Crystal	Case	Functional	Remark	Ground-state Bader charge of Ru [e]	q_Bader(Ru) with the core hole (hole charge included) [e]
Ru(0001) surface with a 1/4 ML p(2×2) oxygen adlayer in hcp hollow sites	surface Ru atom (bonded to H, O and 9 Ru; 1.1 Å below the adsorbate-free surface's top heavy atom) beside the adsorbed product of the step MeOH → OMe* + H* (MeOH dissociates at a bond to H), coverage 0.99 × 10¹⁴ cm⁻²	r²SCAN on r²SCAN+rVV10 geometries	the product may have lower forms	0.27	-0.05